With DFT-LDA, we obtain for tetragonal BiO2 (P42/mnm, tetragonal) an average DOS within approximately ±0.2 eV of the Fermi level of 0.382 states/eV per atom.
Calculations on monoclinic YScTl2Se4 (P2/m, monoclinic) with PET-OMat-S (machine-learned potential) yield a bulk elastic modulus of 40 GPa.